reduced-density amorphous InGaZnO<sub>4</sub> (ρ = 5.24 g cm⁻³), Zn atom (bonded to 4 O; 3.02 Å from the defect) at an O vacancy holding one H (charge -1; as H on metal; the missing O was bonded to 2 Ga and 1 Zn; nearest metals Ga at 1.4 Å, Ga at 1.4 Å, Zn at 1.9 Å, Ga at 3.8 Å and In at 3.8 Å)
functional: DFT (r2SCAN)
remark: such values missed their lab check; a learned potential made the glass; metals trap two of the electrons, and in HSE06 such forms are almost never as stable as charge +1; the sign means little, as η is near 1
⁶⁷Zn C_Q: 24.0 MHz
η (EFG): 0.91